First-principles data

formula  symmetry  theory  net moment [μB/atom]
tetragonal Sr₂HgCrS₄  P4/mmm  PBE  0.00